First-principles data

When the Ge-Zn pair (Ge_Al–Zn_Al) in wurtzite AlN (P6₃mc, no. 186) (charge -1, spin 1/2, about C1 symmetry, nucleus: Al with 4 N at 1.89 to 1.90 Å, 5.22 Å from the atom with the most spin) is calculated with DD-PBE0 on HSE06 geometries (remark: this charge is never the stable one), the ²⁷Al quadrupolar coupling constant is 2.01 MHz and the Voronoi spin population of the atom is 0.004 electrons.